Computed values

## La2IrGa12 (P4/nbm)
r2SCAN meta-GGA results
5d orbital population per La atom (occupied states): 2.2
DOS-weighted average of E − EF over occupied La 5d states: -2.65 eV
4f orbital population per La atom (occupied states): 0.2
DOS-weighted average of E − EF over occupied La 4f states: -1.54 eV
5d orbital population per Ir atom (occupied states): 8.1
DOS-weighted average of E − EF over occupied Ir 5d states: -2.94 eV

## InMo6Te6 (C2/m)
r2SCAN+rVV10 results
5s orbital population per In atom (occupied states): 1.8
DOS-weighted average of E − EF over occupied In 5s states: -3.77 eV
5p orbital population per In atom (occupied states): 1.3
4d orbital population per Mo atom (occupied states): 5.2
DOS-weighted average of E − EF over occupied Mo 4d states: -2.44 eV
5s orbital population per Te atom (occupied states): 1.8

## Cd5ZnO6 (C2/m)
r2SCAN meta-GGA results
4d orbital population per Cd atom (occupied states): 9.9
normalized first moment of the occupied Cd 4d projected density of states about the VBM: -6.88 eV
3d orbital population per Zn atom (occupied states): 10
normalized first moment of the occupied Zn 3d projected density of states about the VBM: -4.77 eV
2p orbital population per O atom (occupied states): 5.3
normalized first moment of the occupied O 2p projected density of states about the VBM: -2.29 eV

## Zr2Ru5SiB2 (P4/mbm)
r2SCAN meta-GGA results
2p orbital population per B atom (occupied states): 2.4
DOS-weighted average of E − EF over occupied B 2p states: -4.08 eV

## CaPt4Zn4 (P4_2/nmc)
r2SCAN meta-GGA results
5d orbital population per Pt atom (occupied states): 9.3
DOS-weighted average of E − EF over occupied Pt 5d states: -3.40 eV
3d orbital population per Zn atom (occupied states): 10
DOS-weighted average of E − EF over occupied Zn 3d states: -7.49 eV

## MgZr3 (P4/mmm)
r2SCAN meta-GGA results
4d orbital population per Zr atom (occupied states): 3.2
DOS-weighted average of E − EF over occupied Zr 4d states: -1.40 eV

## LaNiGaN (P4/nmm)
r2SCAN meta-GGA results
4s orbital population per Ga atom (occupied states): 1.2
DOS-weighted average of E − EF over occupied Ga 4s states: -6.58 eV
4p orbital population per Ga atom (occupied states): 2.0
DOS-weighted average of E − EF over occupied Ga 4p states: -2.94 eV
2p orbital population per N atom (occupied states): 4.0
DOS-weighted average of E − EF over occupied N 2p states: -3.03 eV

## Ba12FeSi3S20 (Pm)
r2SCAN+rVV10 results
5p orbital population per Ba atom (occupied states): 6.0
normalized first moment of the occupied Ba 5p projected density of states about the VBM: -12.20 eV
3d orbital population per Fe atom (occupied states): 6.3
normalized first moment of the occupied Fe 3d projected density of states about the VBM: -3.70 eV
3p orbital population per Si atom (occupied states): 2.3
3p orbital population per S atom (occupied states): 5.1